Calculated properties

optB86b-vdW on r2SCAN geometries gives vacancy-mediated Ir diffusion in TiSi2 in Cmcm (substituting for Ti, with an Ti vacancy partner, cell setting a < c < b) (remark: the same calculation in r2SCAN missed its lab check) an Ea for diffusion at constant cv of 3.76 eV.